DFT results

compound	symmetry	system	functional	remark	result
a-In-Ga-O (cation ratio In:Ga = 2:1)	-	O atom (bonded to 2 In and 2 Ga; 3.78 Å from the defect) at an O vacancy holding two H (charge 0; as two H on metals; the missing O was bonded to 4 In; nearest metals In at 2.2 Å, In at 2.2 Å, In at 2.3 Å, In at 2.4 Å and Ga at 3.7 Å)	HSE06 on r²SCAN geometries	such values missed their lab check; a learned potential made the glass	¹⁷O quadrupolar coupling constant C_Q 3.62 MHz
hydroxylated hexagonal La2O3(0001), with 10.0 OH per nm²	-	band of the O-H stretch of weakly hydrogen-bonded OH bonded to three La (the higher in wavenumber of 2 such; 2 modes per cell) at the reacting site before the step O-H* + HfCl4 → O-HfCl3* + HCl, 1.2 nm² cell	rev-vdW-DF2	such values missed their lab check in r2SCAN+rVV10; one of several forms of this termination	harmonic band position averaged over modes with intensities as weights 3654 cm⁻¹
HfO2 (amorphous, 6.7 surface OH per nm²)	-	surface Hf atom (bonded to 6 O, and to Cl of the adsorbate; 1.3 Å below the adsorbate-free surface's top heavy atom) beside reacted SiH3Cl (split into SiH3 (on O) and Cl (on Hf)), coverage 0.84 per nm²	r²SCAN ΔSCF on r²SCAN+rVV10 geometries	its lab check passed, but had no case like this; one small patch, and a learned potential made the glass; other products may be lower; less sure for a transition metal in a compound	XPS chemical shift of Hf 4f7/2 from the substrate component 0.89 eV; Hf 4f7/2 initial-state shift vs. the substrate line 0.68 eV; screening component of the substrate-referenced hafnium 4f7/2 binding-energy shift 0.21 eV
2H-MoTe2	P63/mmc	interstitial Ru	hybrid DFT (HSE06)	a lower state may be missing; this method missed its lab check on levels	zero-phonon energy for hole capture at a centre of charge -1 0.80 eV
bare α-quartz SiO2(0001), closed by siloxane bridges	-	one impact of a neutral 50 eV Ar atom, incident along the normal, aimed at a point 0.1 Å from the highest Si atom, on a line that passes 1.57 Å from O at the top and 1.51 Å from O 0.1 Å below the top, slab at 0 K, at the moment of the greatest force on the projectile	RPBE on r²SCAN geometries	not checked against measurements; one trajectory, not a mean	potential energy V (zero for the slab at rest with the projectile far away) 30.70 eV
vdW heterojunction of 1L CdCl2 on 1L GaSe with antiparallel AbbA-AcB stacking order	-	sites lettered from the bottom, anions in capitals, strained to a common lattice	HSE06-D3(BJ) on r²SCAN+rVV10 geometries	not checked against measurements	electrostatic potential difference (vacuum above minus vacuum below) 26.2 mV
(0001)-oriented LaF3 surface	-	reaction La(OH)3* → La vacancy + La(OH)3(g) at a top La atom (originally bonded to 9 F), 1.33 nm² cell	ωB97M-V//r²SCAN+rVV10	not checked against measurements	desorption energy of the etching product 6.73 eV
tetragonal (P42/nmc) Hf0.5Zr0.5O2 with Mg on 6.25% of the cation sites and compensating vacancies on 3.12% of the O sites	-	clamped to the polar phase's (111) plane at +2% biaxial strain, in its own lowest orientation, one quasi-random Hf15Zr15Mg2O62 cell	HSE06 on r²SCAN+rVV10 geometries	not checked against measurements; the tetragonal cell is distorted, and is tetragonal only on average	shift of the highest occupied level from its position in the polar Pca2_1 film, using anion alignment -0.06 eV; conduction-band offset relative to the polar Pca21 film (anion-aligned) 0.16 eV
Mo(CH2CHCH2)Cp(CO)2 adsorbed on Mo(321) precovered with 6.6 CO per nm²	-	1.67 nm² cell	rev-vdW-DF2	this method missed its lab check on clean surfaces; an adsorbate's ring lies on the surface, and has nearly left its metal; an adsorbed state may be short-lived	change in adsorbate binding energy from the clean surface (positive = weakened, negative = strengthened) 1.95 eV
O-atom adlayer on CoSi2(110) (Co/Si-terminated)	-	4.9 O atoms/nm²	BEEF-vdW on rescaled rev-vdW-DF2 geometries	the same calculation in rev-vdW-DF2 missed its lab check on pure metals	integral adsorption energy per O atom relative to gaseous H2O − H2, negative if exothermic -1.15 eV
RuH2 on Al/Ru-terminated RuAl(110)	-	-	rev-vdW-DF2	this method missed its lab check; some starts fell apart, so it may be short-lived	reaction energy for formation from Ru(s) and H2(g) 0.82 eV
zircon-type HfSiO4	-	Si–F complex (Si(Hf)–F(O)), charge 0, spin 1/2, about C1 symmetry, nucleus: O with 2 Si at 1.67 to 1.75 Å and 1 Hf at 2.25 Å, 1.75 Å from the atom with the most spin	hybrid DFT (HSE06)	-	¹⁷O principal hyperfine coupling constant (smallest in magnitude) -13.2 MHz; ¹⁷O principal hyperfine coupling constant (middle by magnitude) -13.4 MHz; ¹⁷O principal hyperfine coupling constant (largest in magnitude) -31.8 MHz; core-polarization contribution to the ¹⁷O isotropic hyperfine coupling constant 4.42 MHz
orthorhombic NiSi	Pnma, No. 62	one C atom captured by the Ni monovacancy, C next to 4 Si and 1 Ni	DFT (r2SCAN)	rough, from a coarse k-mesh	defect relaxation volume 1.0 Å^3
Sn cluster of 5 atoms on the Si(111) surface, each top Si site bearing a single CH3	-	unreacted with the surface	rev-vdW-DF2	the same calculation in r2SCAN+rVV10 missed its lab check; may include a change of the surface itself; the flat form isn't level	energy of the heaped or upright form relative to the flat-lying form -0.93 eV
exchange reaction WO2Cl2(g) + SiH(CH3)3(g) → WH(O)2Cl(g) + SiCl(CH3)3(g)	-	-	r²SCAN-D4//ωB97X-D3(BJ)	not checked against measurements	enthalpy of reaction at 298 K 22.0 kJ mol⁻¹
cubic Y2O3	Ia-3, No. 206	H–Hf complex (H(i)–Hf(Y)), charge -1, spin 1/2, on the Y site with 6 O at a mean 2.28 Å, about C1 symmetry, nucleus: Y with 6 O at 2.25 to 2.38 Å, 3.8 Å from the atom with the most spin	PBEsol on HSE06 geometries	hardly checked against measurements for such a metal; the orbital term is left out, and may be large; the isotropic part lacks core polarization	isotropic hyperfine constant a of yttrium-89 -32.7 MHz; axial component b of the ⁸⁹Y hyperfine tensor (where A∥ = a + 2b) -3.00 MHz